Computed values

compound	theory	Ru-C bond length within the adsorbate [Å]	C-O bond length within the adsorbate [Å]	Ru-Cl bond length within the adsorbate [Å]
adsorbed RuCl₂(CO)₂ on Al/Ru-terminated RuAl(110)	rev-vdW-DF2	2.02	1.24	2.60